DFT results

Ga3AlN4 [R-3m]; PBE+D4 (remark: doubtful); hole mass (harmonic mean over directions): 0.711 m_e
ScNbO₄ [P4̄m2]; SCAN; hole mass (harmonic mean over directions): 1.270 m_e
Ga2Al4PAs5 [Cm]; PW91; hole mass (harmonic mean over directions): 0.232 m_e
Hf2ZrTiS8 [P-42m], at 2.5 GPa; LDA (remark: doubtful); hole mass (harmonic mean over directions): 0.731 m_e
ZrO₂ [Ccce], in the unit cell of TiO₂; PBEsol (remark: doubtful); hole mass (harmonic mean over directions): 1.012 m_e
rocksalt KI, P = 3 GPa; LDA; hole mass (harmonic mean over directions): 0.704 m_e
Sr₃SbCl₃ [Pm3̄m]; PBEsol; hole mass (harmonic mean over directions): 0.327 m_e; shear modulus (Hill average): 18.99 GPa; Young's modulus (Hill average): 47.09 GPa; elastic constant C11: 74.78 GPa; elastic constant C12: 7.80 GPa
ordered W₀.₇₅Mo₀.₂₅Se₁.₂₅Te₀.₇₅ [P3m1], [112̄0]–[0001] shear strain: +1.5%; rev-vdW-DF2 (remark: doubtful); hole mass (harmonic mean over directions): 1.256 m_e
rock-salt AgCl [Fm-3m], +1% biaxial strain in the (001) plane; LDA; hole mass (harmonic mean over directions): 0.580 m_e; energy relative to the unstrained cell: 0.955 meV/atom; mean in-plane stress, positive in tension: 0.813 GPa
YInN2 [I41/amd]; WC; hole mass (harmonic mean over directions): 0.639 m_e
SnSiO4 [P-3m1]; PBEsol (remark: doubtful); hole mass (harmonic mean over directions): 2.430 m_e
LaYSc₂O₆ [I4̄2m]; rSCAN (remark: doubtful); hole mass (harmonic mean over directions): 1.047 m_e